DFT results

| formula | symmetry | functional | remark | formation energy per atom [eV/atom] |
|---|---|---|---|---|
| ordered Cs<sub>2</sub>SiAs<sub>0.5</sub>P<sub>1.5</sub> | Cm | PBE+D3(BJ) | doubtful: it includes the strain energy of another functional's geometry | -0.5 |